First-principles data

otherwise unpassivated Si(001)-(2×1) with Ge in the topmost layer, reaction PH* → P* + H* (decomposition of an adsorbed fragment; the group's H moves to a surface Ge atom that is two bonds from its site) bridging the two atoms of one dimer (Ge and Ge), 2.36 nm² cell
functional: r2SCAN+rVV10
remark: this method missed its lab check on barriers
E_act: 1.40 eV
activation energy for the back reaction: 1.01 eV

bare Pt(111) vs. a-SiO2 (4.1 OH/nm²), initial uptake of HfCl4 with no inhibitor, precursor at 10 Pa
functional: transition-state theory on optB88-vdW//r2SCAN+rVV10 (no better than guessing on published processes)
remark: r2SCAN+rVV10 missed its lab check on sticking probabilities; first steps on ideal surfaces, not a film's selectivity; one patch of a glass that a learned potential made; the slab has a lower form; this approach missed its lab check on selectivity; uptake on Pt(111) may be too high
decadic logarithm of the uptake rate ratio r(Pt(111))/r(SiO2) at 150 °C: -0.3

amorphous In-Zn oxide (In:Zn = 1:2), Zn atom (bonded to 4 O; 3.03 Å from the defect) at interstitial H (charge +1; as a hydroxyl; nearest metals Zn at 2.3 Å, Zn at 2.4 Å, In at 2.4 Å, Zn at 2.4 Å and In at 2.8 Å)
functional: LAK on r2SCAN geometries
remark: such values missed their lab check; a learned potential made the glass; the sign means little, as η is near 1
nuclear quadrupole coupling constant C_Q of ⁶⁷Zn: 23.4 MHz

gaseous Ni(MeCp), name: (methylcyclopentadienyl)nickel
functional: binary-encounter-Bethe (BEB) theory on Hartree-Fock orbitals with an ωB97M-V threshold
remark: not checked against measurements; Hartree-Fock's electronic state may differ from DFT's
50 eV total electron ionisation (EI) cross-section: 15.7 Å²
70 eV total electron ionisation (EI) cross-section: 16.9 Å²
100 eV total electron ionisation (EI) cross-section: 16.8 Å²
200 eV total electron ionisation (EI) cross-section: 14.0 Å²
500 eV total electron ionisation (EI) cross-section: 8.69 Å²
1000 eV total electron ionisation (EI) cross-section: 5.42 Å²